Calculated properties

1. monoclinic MoTe2 (001) with a tetragonal TaO2 (110) overlayer: r2SCAN+rVV10 work of separation W_sep 0.305 J m⁻², shortest interatomic distance across the interface 2.98 Å, work function of the film minus that of the substrate -0.00573 eV